Calculated properties

| Crystal | Symmetry | Method | Electronic density of states near the Fermi level (within about 0.4 eV) [states/eV per atom] |
|---|---|---|---|
| ZrTi₂O | Cmmm, #65 | HSE06 hybrid DFT | 0.400 |